First-principles data

HSE06 predicts that a sulfur–tellurium defect pair (S$_\text{Si}$–Te$_\text{Si}$) in diamond cubic Si (ground-state configuration in each charge state) has a relaxation volume ΔV$_{rel}$ of the +2 charge state, Fermi energy at the valence band edge of 13.2 Å3, an Ω$_{rel}$ for q = +2 with E$_{F}$ at the conduction-band minimum of 7.5 Å3, a sensitivity of the defect formation energy to biaxial tensile strain in the (001) plane, charge state +2, electron chemical potential at the VBM of -101 meV/%, a dE_f/dε for uniaxial stress ∥ [110] (ε > 0 in tension, q = +2, E$_{F}$ = E$_{VBM}$, min. over orientations) of -98 meV/% and a strain coefficient of the formation energy (tension positive) for uniaxial loading along [110] with free lateral relaxation, most positive over orientations, charge +2, Fermi level at E$_{V}$ of 4 meV/%.